Simulation summary

When a germanium dangling bond back-bonded to three germanium atoms near the interface of Al2O3 with Ge(001) (0.7 Å into the Ge from interface 1, the upper (001) face of Ge against Al2O3, total charge 0, reaction: Ge-H → H in one of that atom's back bonds) is calculated with RPBE (remark: one path at one site in one model; not checked against measurements), the reaction energy (final less initial state) is 0.32 eV.
When an In atom (bonded to 6 O; to 5 O without the defect; 2.62 Å from the defect) at two interstitial H from a split H2 (charge 0; as one H on metal and a hydroxyl; the metals nearest to either H are In at 1.8 Å, In at 2.6 Å, In at 2.6 Å, In at 2.6 Å and In at 2.7 Å) in amorphous 4:1:1 indium-gallium-zinc oxide is calculated with r2SCAN meta-GGA (remark: not checked against measurements; a learned potential made the glass; with the core hole its sign may differ), the initial-state In 1s binding-energy shift (relative to its element's mean in the defect-free film) is 0.15 eV and the initial-state In 1s binding-energy shift (relative to the same atom without the defect) is 0.08 eV.
When an O atom (bonded to 2 In, 1 Ga and 1 Zn at 1.96 to 2.32 Å) in amorphous 3:2:1 indium-gallium-zinc oxide (defect-free, melt-quenched sample 8) is calculated with LAK on r2SCAN geometries (remark: such values missed their lab check; a learned potential made the glass), the quadrupole coupling C_Q of ¹⁷O is -2.39 MHz.
We ran r2SCAN meta-GGA on an In atom (with a share of the trapped electrons; neighbours O at 2.17, 2.18, 2.19 and 2.30 Å; nearest metal In at 2.87 Å; 2.07 Å from the defect) at an O vacancy holding one H (charge -1; as H on metal; the missing O was bonded to 4 In; nearest metals In at 2.0 Å, In at 2.1 Å, In at 2.3 Å, In at 2.4 Å and In at 3.8 Å) in non-crystalline In-Ga oxide of metal composition In:Ga = 1:1 (remark: not checked against measurements; a learned potential made the glass; it may ionize in a larger cell; metals trap two of the electrons, and in HSE06 such forms are almost never as stable as charge +1; without the cell's charged background, about 0.2 eV higher per unit of positive charge; with the core hole its sign may differ) and found that its initial-state In 1s binding-energy shift (relative to its element's mean in the defect-free film) is 0.13 eV and its initial-state In 1s binding-energy shift (relative to the same atom without the defect) is 0.08 eV.